Simulation summary

beta-trisilicon tetranitride, phosphorus incorporated on the silicon sublattice next to oxygen incorporated on the nitrogen sublattice (PSi–ON), charge -1, spin 1/2, on the N site with 3 Si at a mean 1.73 Å, about C1 symmetry, nucleus: N with 2 Si at 1.73 to 1.74 Å and 1 P at 1.76 Å, 1.76 Å from the atom with the most spin; HSE06 hybrid DFT (remark: this charge is never the stable one); nitrogen-14 hyperfine interaction tensor eigenvalue closest to zero -1.43 MHz; intermediate-magnitude principal value of the ¹⁴N hyperfine tensor -1.89 MHz; A(¹⁴N) principal value (largest in magnitude) 5.77 MHz; core-polarization correction to the ¹⁴N Fermi-contact hyperfine coupling -2.04 MHz
H2 on the Al-terminated (110) surface of Al3Ta; r2SCAN+rVV10//rev-vdW-DF2 (remark: the same calculation in rev-vdW-DF2 missed its lab check); Ead (negative = bound) -0.05 eV